Calculated properties

Q: What does harmonic transition-state theory on optB88-vdW//rev-vdW-DF2 give for the reaction Ir(MeCp)(cod)* → Ir(cyclo[CCH2CH2CHCHCH2CH2CH])(MeCp)* + H* on Ir(111) precovered with 5.0 O per nm² (1.61 nm² cell, cod: 1,5-cyclooctadiene) (remark: the same calculation in rev-vdW-DF2 missed its lab check on clean surfaces' barriers)?
A: The log10 of the forward rate constant in s⁻¹ at 200 °C is 4.4, the log10 of the forward rate constant in s⁻¹ at 300 °C is 6.0 and the log10 of the forward rate constant in s⁻¹ at 400 °C is 7.1.